At the HSE06-D3(BJ)//r2SCAN+rVV10 level, the etch step HBr(g) → Br (held as an anion, near the surface but with no covalent bond to it) + H (on 1 OH) (HBr splitting its H-Br bond, starting over Al and O) on amorphous Al2O3 with 7.2 OH per nm² (1.11 nm² cell) (remark: not checked against measurements; one patch of a glass that a learned potential made; the surface is metastable, as it has a lower form) shows an adsorption energy before reaction (negative if bound) of -0.54 eV, a reaction energy (from the separated reactants to the product) of -0.59 eV and an energy of the same dissociation (from the separated reactants to its lowest product found, which may be bonded otherwise than in the equation) of -1.13 eV.
At the r2SCAN+rVV10 level, single-atom Ag on a suspended graphene sheet with a 4N-substituted divacancy rim (at its most stable site) shows a distance from the sheet's mid-plane of 0.37 Å, a Bader charge of Ag of 0.91 e, a Hirshfeld moment of Ag of 0.42 μB, a net spin moment of 1 μB and a shortest Ag-N distance of 2.02 Å.
According to RPBE ΔSCF on r2SCAN+rVV10 geometries, a C atom (bonded to F and 2 C, and to Ru of the surface; C-F 1.41 Å, C-C 1.44 to 1.47 Å, C-surface Ru 2.14 Å) of intact adsorbed hexafluorobutadiene on clean Ru(0001) (0.99 nm⁻² coverage) (remark: its lab check passed, but had no case like this) has a core-level C 1s binding energy (from the Fermi level, calibrated to one measured line) of 286.08 eV.
According to rev-vdW-DF2//r2SCAN+rVV10, the etch step (*O)SiF3 + HF(g) + H2O(g) → *OH + H2O(g) + SiF4(g) (HF breaking the last Si-O back bond, with H2O as the proton's relay; once the site has reacted with 1 HF) on silanol-terminated alpha-quartz SiO2 (0001) surface, 9.7 OH nm⁻², all geminal (1.44 nm² surface cell) (remark: not checked against measurements) has a co-adsorption energy of both molecules before reaction (negative if bound) of -1.09 eV, a reaction energy (from the separated reactants to the separated products) of -0.38 eV, a reaction energy (from the separated reactants to the adsorbed products, before desorption) of -0.70 eV and a desorption energy of both gaseous products of 0.32 eV.
At the r2SCAN-D4//ωB97X-D3(BJ) level, the gas-phase ligand exchange HfCl4 + BH3 → HfHCl3 + BH2Cl (remark: not checked against measurements) shows a reaction enthalpy at 298 K of 101.7 kJ/mol.
At the scalar-relativistic PBE0 level, the Co + Os system (two neutral atoms in free space) (most stable electronic state found, E = 0 for the dissociated atoms) (remark: not checked against measurements; lacks spin-orbit coupling, which matters here) shows an interaction energy (1.6 Å apart) of 4.383 eV, an interaction energy (1.8 Å apart) of -0.149 eV and an interaction energy (2 Å apart) of -1.580 eV.
According to transition-state theory on r2SCAN+rVV10, the reaction Si2Cl6 → Si2Cl3* + Cl* + Cl* + Cl* (in which further bonds part too) on clean W(110) (10 Pa gas pressure, 1.13 nm² cell) (remark: this method missed its lab check on sticking probabilities; a lower, reacted state exists; other bonds change too) has a log10 of the reverse rate constant in s⁻¹ (250 °C) of -39.0.
According to ωB97M-V//ωB97X-D3(BJ), the gas-phase reaction Al(CH3CH(CH3)O)(CH3)2 + SiF(OH)(OSiH3)2 → Al(OSiF(OSiH3)2)(CH3CH(CH3)O)(CH3) + CH4 (second reactant: a molecular model of a silanol beside a fluoride; surface modeled: silica) (remark: not checked against measurements; the new group bends back onto the metal, which a surface may not allow) has a reaction enthalpy at 298 K of -180.4 kJ/mol, a Gibbs energy of reaction at 100 °C and 1 bar of -136.9 kJ/mol, a Gibbs energy of reaction at 200 °C and 1 bar of -126.2 kJ/mol, a Gibbs energy of reaction at 300 °C and 1 bar of -115.5 kJ/mol and a Gibbs energy of reaction at 400 °C and 1 bar of -104.8 kJ/mol.